Crystal & Space group & Theory & Result \\
\hline
AsBaNi & P63/mmc & r2SCAN & shortest Ni–As bond length 2.39 angstrom; shortest Ba–Ni bond length 3.39 angstrom; shortest Ba–As bond length 3.40 angstrom \\
zircon DyO4V & - & r2SCAN & shortest V–O bond length 1.71 angstrom; shortest Dy–O bond length 2.30 angstrom \\
Cr2Fe3O24P6Sn & P1 & r2SCAN+U & shortest P–O bond length 1.51 angstrom; shortest Fe–O bond length 1.91 angstrom; shortest Sn–O bond length 1.97 angstrom; shortest Cr–O bond length 2.05 angstrom \\
Ba2PuPoO6 & C2/m & r2SCAN & shortest Pu–O bond length 2.22 angstrom; shortest Po–O bond length 2.24 angstrom; shortest Ba–O bond length 2.70 angstrom \\
BaOsCl6 & R-3m & r2SCAN+rVV10 & shortest Os–Cl bond length 2.33 angstrom; shortest Ba–Cl bond length 3.29 angstrom \\
SrCuH3 & Cmc21 & r2SCAN & shortest Cu–H bond length 1.61 angstrom; shortest Sr–H bond length 2.52 angstrom \\
BCo2ScSi & I4mm & r2SCAN & shortest Co–B bond length 2.05 angstrom; shortest Si–B bond length 2.18 angstrom; shortest Sc–Co bond length 2.73 angstrom \\
Ag2La5Sb & I4/mcm & r2SCAN & nearest-neighbour Ag–Ag distance 3.16 angstrom; shortest La–Ag bond length 3.20 angstrom; shortest La–Sb bond length 3.36 angstrom \\
CaCe2Cs2Se6 & C2/m & r2SCAN+rVV10 & shortest Ce–Se bond length 2.86 angstrom; shortest Ca–Se bond length 2.97 angstrom; shortest Cs–Se bond length 3.61 angstrom \\
BiCeNa2Se4 & P2/m & r2SCAN+rVV10 & shortest Bi–Se bond length 2.95 angstrom; shortest Ce–Se bond length 2.97 angstrom; shortest Na–Se bond length 3.01 angstrom \\
FeIrPt6 & I4/mmm & r2SCAN & shortest Fe–Pt bond length 2.70 angstrom; shortest Ir–Pt bond length 2.70 angstrom; nearest-neighbour Pt–Pt distance 2.74 angstrom \\
AgBa2IrN & P4/mmm & r2SCAN+rVV10 & shortest Ir–N bond length 1.88 angstrom; shortest Ba–N bond length 2.88 angstrom; shortest Ba–Ag bond length 3.44 angstrom \\